Computed values

When a neutral Sc vacancy (V_{Sc}) (site 2 of 3) in ordered Sc0.5In0.5N (Pm, No. 6) (periodic cell with 24 atoms) is calculated with GGA-PBEsol (remark: doubtful: it relaxed to a cell whose proportions differ from the given one's by over 8%), the calculated largest gap near EF is 0.908 eV and the calculated HOMO-LUMO gap is 0.000 eV. We ran PBE+D3(BJ) on Fe2AsCl (P4mm, No. 99) and found that its unit-cell edge length a is 3.449 Å, its lattice parameter c is 5.932 Å, its ρ is 5.226 g/cm^3, its average nearest-neighbor distance ⟨dNN⟩ is 2.425 Å and its mean interlayer d-spacing is 5.932 Å.